DFT results

compound & symmetry & case & theory & remark & result \\
\hline
Hf2Zr3Se10 & C2/m & sheet, 1 layer & HSE06+D3 & - & average nearest-neighbor distance ⟨d_NN⟩ 2.672 Å; z_max − z_min of the atomic positions 3.151 Å; unit cell dimension a 3.766 Å; b-axis length 32.61 Å \\
Ni3Sn-type Ti3In & - & cobalt atom occupying a titanium lattice site, substitution level 1/18 & SOGGA & doubtful: it includes the strain energy of another functional's geometry & ΔE_sub 0.67 eV \\
Mg3Y3PdCu2 & P-62m & (10-10) surface, 19.2 Å film & v2-sregTM & - & density of states within about 0.2 eV of the Fermi energy 0.985 states/eV per atom \\
K2AuAgO4 & #38 & (010) facet, t_film = 8.6 Å & MACE-MPA-0 (machine-learned potential) & - & γ_surf 0.24 J/m² \\
Cu2Te & #12 & neutral copper self-interstitial, in the copper-rich limit, using a cell of 24 atoms & r2SCAN+D3(BJ)-ATM & doubtful: it includes the strain energy of another functional's geometry & formation enthalpy 0.64 eV \\
BaPd3Ga2 & P6/mmm & Cd substituting for Ga, 1 in 12 & OFR2 & - & density of states within about 0.4 eV of the Fermi energy 0.321 states/eV per atom \\
Au2Cu3In & #189 & (10-10) facet, t_film = 4.2 Å & PBEsol & - & γ_surf 1.27 J/m² \\
LaScNi2Si2 & - & (11-20)-cut slab, thickness ≈ 8 Å, indices referred to the ordered cell, Y substituted for the outermost La & PBEsol & - & vacuum work function 4.09 eV \\
MgTi3O6 & #148 & (11-20) facet, t_film = 5.2 Å & HSE06 & - & γ_surf 1.16 J/m² \\
MnFe2Pd4Ni5 & P4/mmm & - & PBEsol & - & unit cell dimension a 3.685 Å; c lattice constant 10.83 Å \\
Cu2HgSiSe2Te2 & #42 & - & HISS & - & computed direct gap E_g,dir 1.155 eV \\
C40 TaSi2 & #181 & - & AM05 & - & density of states within about 0.4 eV of the Fermi energy 0.297 states/eV per atom \\
Ba2SbSnP & #11 & (010) facet, t_film = 4.6 Å & HSE06 & - & computed direct gap E_g,dir 0.869 eV \\
HfZr2N & #166 & fluorine atom occupying a nitrogen lattice site, substitution level 1/7 & HSE06 & doubtful: it includes the strain energy of another functional's geometry & ΔE_sub 0.17 eV \\
Pt4Au & #87 & (101) facet, t_film = 10.0 Å & PBEsol & - & γ_surf 2.14 J/m² \\
Ba2UCuO6 & #87 & (100) facet, t_film = 11.4 Å & HSE06 & - & electron affinity 2.77 eV \\